Calculated properties

Q: What does HSE06 give for CaRhTeO6 [P312]?
A: The calculated band gap is 1.7 eV.

Task: estimate the r2SCAN+rVV10 result for Bi6WO12 [R-3].
Answer: calculated band gap 2.6 eV

Q: What does r2SCAN+rVV10 give for Tl8RuP7O16F16 [Amm2]?
A: The calculated band gap is 1.4 eV.

Q: What does HSE06 give for Ba7CuAl17Se32 [P1]?
A: The calculated band gap is 2.8 eV.